crystal	space group	case	functional	principal ¹³C hyperfine value (smallest in size) [MHz]	principal ¹³C hyperfine value (middle in size) [MHz]	principal ¹³C hyperfine value (largest in size) [MHz]	core-polarization part of the isotropic ¹³C hyperfine coupling [MHz]
4H-SiC	P6₃mc	complex formed by a fluorine interstitial and vanadium incorporated on the silicon sublattice, 4H polytype, charge +1, spin 1/2, on the quasi-cubic site of Si, about C1 symmetry, nucleus: C with 3 Si at 1.85 to 1.87 Å and 1 V at 1.96 Å, 1.96 Å from the atom with the most spin	HSE	-9.85	-15.4	-17.6	2.45
cubic diamond (C)	-	beryllium on a lattice site, charge +1, spin 3/2, about Td symmetry, nucleus: C with 4 C at 1.53 to 1.54 Å, 5.05 Å from the atom with the most spin, mean of 12 alike	HSE	0.05	-0.07	1.64	-0.48